With r2SCAN, we obtain for the (130) surface of ScNiZn (Cmcm) (no spin) an E_vac − EF of 3.8 eV.
Calculations on BaCaZn (Cmcm) with r2SCAN+rVV10 yield a density of 3.52 g cm⁻³, an E_hull (compound itself excluded from the hull) of 32 meV/atom, a cohesive energy of 2.18 eV per atom and a DOS at the Fermi level of 0.80 per eV per atom.